We ran HSE06 on V on Si's site with added H near the interface of nitrided SiO2 on the polar faces of 4H-SiC (3.1 Å into the 4H-SiC from interface 1, the Si face, (0001), of 4H-SiC against nitrided SiO2) (remark: one site in one model; this method missed its lab check) and found that its Fermi-contact term A_iso for V-51, atom of highest spin density, q = -1 is -132.2 MHz.